DFT results

Q: What does r²SCAN+rVV10, against HSE06's band edges give for an interstitial H atom in MgAs₄ (space group #92)?
A: The donor level below the CBM is 0.39 eV, the energy of the defect's acceptor level (E_VBM = 0) is 1.05 eV, the ionisation energy of the defect's deepest level with respect to the closer band edge is 0.39 eV and the defect formation energy of interstitial hydrogen in the +1 charge state for EF at the top of the valence band is 0.84 eV.

Task: estimate the r²SCAN+rVV10 result for Mn4Cr6Si2Te15 (space group P31m).
Answer: V/N 28.2 Å³/atom